First-principles data

crystal  symmetry  case  functional  remark  result  expt.
Ni2Ge  P63/mmc  -1% (0001) biaxial strain  HSE06  -  volume per atom 11.3 Å³/atom  -
RhCuTe4  P2/m  under uniaxial strain of -0.8% in the [100] direction  r2SCAN+D3(BJ)  -  electronic density of states near the Fermi level (within about 0.2 eV) 0.344 states/eV per atom  -
CaI2  P-62m  -  MACE-MPA-0 (machine-learned potential)  -  volume per atom 36.2 Å³/atom  -
TaPd2Zn  P4/mmm  -  HSE06  doubtful  mean Fermi velocity ⟨v_F⟩ 6.958 10⁵ m/s  -
RbMgCl3  Pm-3m  +1% (110) biaxial strain  r²SCAN  -  softest optical mode frequency at q = 0 (negative if unstable) 67.89 cm^-1; direction-averaged optical dielectric constant 2.693; long-wavelength index of refraction (isotropic average) 1.641  -
InGa2AlAs4  P-42m  -  HSE06  -  calculated E_g (direct) 1.292 eV  -
Mn3Fe5  R32  -  PBEsol  doubtful: the cell isn't fully relaxed  electronic density of states near the Fermi level (within about 0.4 eV) 1.606 states/eV per atom; spin polarisation of the electronic states near the Fermi level 5.22 %; Voigt–Reuss–Hill shear modulus 93.97 GPa; modulus of elasticity (Hill average) 249.4 GPa; largest normal-mode wavenumber at the simulation cell's Brillouin-zone center 351.1 cm^-1; maximum local spin moment 1.496 Bohr magnetons  -
Rb4SeTe  P4/mmm  -  PBEsol  without LO-TO splitting  highest phonon wavenumber at q = 0 (without LO–TO splitting) 96 cm^-1  -
Cu2HgTiSSe3  Cm  [001], [010] shear strain component = +3%  r²SCAN  -  softest optical mode frequency at q = 0 (negative if unstable) 34.45 cm^-1  -
ZnTiO3  P-1  -1% (001) biaxial strain  PBEsol  without LO-TO splitting  highest phonon wavenumber at q = 0 (without LO–TO splitting) 840 cm^-1  -
AgAlSiTe3Se  P1  -  TASK  -  CBM effective mass 0.61 m_0  -
InNbF6  Fm-3m  -  PBEsol  -  softest optical mode frequency at q = 0 (negative if unstable) -30.55 cm^-1; direction-averaged optical dielectric constant 2.193; long-wavelength index of refraction (isotropic average) 1.481; n_e − n_o 0.000  -
Fe5NiGa2  I4/mmm  -3% biaxial strain in the (100) plane, other dimensions held  optB86b-vdW  -  calculated band gap 0.00 eV  -
B20 RuGe  P213  -  PET-OMat-S (machine-learned potential)  -  directionally averaged lattice thermal conductivity κ_L at room temperature 4.694 W m⁻¹ K⁻¹; mean κ_lat of the monoisotopic crystal at room temperature 4.794 W m⁻¹ K⁻¹  -
NiCoO2  R-3m  +2.4% (0001) biaxial strain  r²SCAN  -  lattice strain Δd/d_0 of the (0001) planes -1.143 %  -
WO3  Pbcm  -  WC  -  calculated E_g (direct) 0.918 eV  WO3 (P21/c): smallest direct gap = 3.5 eV (direct optical gap, photoelectrochemical)
Y2O  P63mc  -  HSE06  -  calculated band gap 0.00 eV  -
Zr4Ru  I4/m  -  PBEsol  -  B_0 120 GPa  -
Ba2CuNiGe6  Amm2  on the lattice of Ba2CuAgGe6  MACE-MPA-0 (machine-learned potential)  without LO-TO splitting  highest phonon wavenumber at q = 0 (without LO–TO splitting) 171 cm^-1  -
Ir2Ag5  C2/m  -  PBEsol  -  softest optical mode frequency at q = 0 (negative if unstable) 78.47 cm^-1  -
MgScCu2  Fm-3m  -  LDA  without LO-TO splitting  highest phonon wavenumber at q = 0 (without LO–TO splitting) 286 cm^-1  -
CsTlCu2Br3Cl  P1  -  r²SCAN  -  volume per atom 34.1 Å³/atom  -
HfRu4VN6  P3m1  -  PBEsol  -  ΔE_f -0.13 eV atom⁻¹  -
CaAuLi  Imm2  pressure: 6 GPa  LDA  -  softest optical mode frequency at q = 0 (negative if unstable) 58.86 cm^-1  -